Simulation summary

## Nb₃Mn₅Co₃Al (P3m1, #156), V_Mn (q = 0) (next to 3 Co, 3 Mn and 6 Nb), 36 atoms per supercell, pure elements as reference
GGA-PBEsol results
remark: doubtful: the cells may be in different spin or electronic states, so their differences needn't come from the stated change
formation energy E_f: 2.8 eV

## Sr2Cu3NiAs4 (P-4m2), neutral As vacancy (site 2 of 3), 30-atom cell, from the pure elements
HSE results
remark: doubtful: it includes the strain energy of another functional's geometry
formation energy E_f: 0.5 eV

## KTcCl₃ (Cc, #9), Tcᵢ (q = 0), 40 atoms per supercell, pure elements as reference
r²SCAN+rVV10 results
remark: doubtful: it includes the strain energy of another functional's geometry
formation energy E_f: 3.1 eV

## Al7P4Sb3 (R3), neutral Al vacancy (site 1 of 3), 42-atom cell, from the pure elements
LAK results
remark: doubtful: it includes the strain energy of another functional's geometry
formation energy E_f: 4.9 eV

## Ir2ZnGa (Fm-3m), neutral Ir vacancy, 32-atom cell, from the pure elements
DFT-LDA results
remark: doubtful: it includes the strain energy of another functional's geometry
formation energy E_f: 1.1 eV

## Sr₂MgPd₄Si₃ (P4̄m2, #115), Mg_Si (q = 0) (5-fold site), 40 atoms per supercell, pure elements as reference
HSE results
remark: doubtful: it includes the strain energy of another functional's geometry
formation energy E_f: 0.2 eV

## ordered Sc₁.₅In₀.₅HfN₃ (Pm, #6), Bᵢ (q = 0), 24 atoms per supercell, pure elements as reference
HSE results
remark: doubtful: it includes the strain energy of another functional's geometry
formation energy E_f: 4.6 eV

## IrRhIn2 (P4/mmm), neutral Rh vacancy, 32-atom cell, from the pure elements
PET-MAD-S 1.6 (machine-learned potential) results
formation energy E_f: 0.6 eV

## ordered Mg₀.₅Cd₀.₅Se₀.₇₅Te₀.₂₅ (Cm, #8), V_Cd (q = 0) (next to 2 Se and 2 Te), 32 atoms per supercell, pure elements as reference
MACE-MPA-0 (machine-learned potential) results
formation energy E_f: 1.7 eV

## ordered GaTe₀.₁₂₅Se₀.₃₇₅S₀.₅ (Pm, #6), Ga_Se (q = 0) (site 2 of 3), 32 atoms per supercell, pure elements as reference
r²SCAN+D3(BJ) results
formation energy E_f: 3.3 eV

## ordered Ba₀.₂₅Ca₀.₇₅Al₂ (R3m, #160), V_Al (q = 0) (site 3 of 4), 48 atoms per supercell, pure elements as reference
GGA-PBEsol results
formation energy E_f: 1.3 eV

## CaBi (P4/mmm, #123), Cᵢ (q = 0), in the bismuth-rich limit, using a cell of 32 atoms
HSE results
remark: doubtful: it includes the strain energy of another functional's geometry
formation energy E_f: 3.0 eV

## Nb₃GaC (Cmcm, #63), V_Ga (q = 0), 30 atoms per supercell, pure elements as reference
HSE results
remark: doubtful: it includes the strain energy of another functional's geometry
formation energy E_f: 3.5 eV

## ZrTi₄NbN₆ (P3m1, #156), Zr_Ti (q = 0) (site 1 of 4), 48 atoms per supercell, pure elements as reference
vdW-DF2 results
remark: doubtful: it includes the strain energy of another functional's geometry
formation energy E_f: 0.8 eV

## CaRuIrSi₂ (I4̄m2, #119), Si_Ru (q = 0), 25 atoms per supercell, pure elements as reference
HSE results
remark: doubtful: it includes the strain energy of another functional's geometry
formation energy E_f: 2.5 eV

## InGaMgO4 (R3m), neutral H interstitial, 28-atom cell, from the pure elements
r²SCAN results
formation energy E_f: 1.9 eV

## Rb₂CuBr₃ (Pnma, #62), V_Br (q = 0) (site 2 of 3), 48 atoms per supercell, pure elements as reference
GGA-PBEsol results
remark: doubtful: the cell, or its vacuum, may be too small for this result
formation energy E_f: 3.9 eV

## Ga₄N₂AsSb (P4̄m2, #115), Ga_As (q = 0), 32 atoms per supercell, pure elements as reference
MACE-MPA-0 (machine-learned potential) results
remark: doubtful: it relaxed to a cell whose proportions differ from the given one's by over 8%
formation energy E_f: 0.5 eV

## MoPd₉Ag₂ (P4/mmm, #123), V_Pd (q = 0) (site 1 of 4), 24 atoms per supercell, pure elements as reference
r²SCAN results
formation energy E_f: 1.6 eV

## ordered W₀.₃₇₅Mo₀.₆₂₅ (Im3̄m, #229), Cᵢ (q = 0), in the tungsten-rich limit, using a cell of 32 atoms
GGA-PBEsol results
formation energy E_f: 1.7 eV

## BaZn3Ga (I4mm), neutral Zn interstitial, 25-atom cell, from the pure elements
HSE results
remark: doubtful: it includes the strain energy of another functional's geometry
formation energy E_f: 1.1 eV

## TiFePt2 (P4/mmm), neutral Fe vacancy, 32-atom cell, from the pure elements
GGA-PBEsol results
formation energy E_f: 1.5 eV

## ordered In₀.₂₅Al₀.₇₅As₀.₅Sb₀.₅ (P4̄m2, #115), V_Al (q = 0) (next to 2 As and 2 Sb), 32 atoms per supercell, pure elements as reference
r²SCAN+SOC results
remark: doubtful: it includes the strain energy of another functional's geometry
formation energy E_f: 3.3 eV

## Au12Ag3Cu (P4/mmm), neutral Cu-on-Ag antisite (site 2 of 2), 32-atom cell, from the pure elements
GGA-PBEsol results
formation energy E_f: 0.2 eV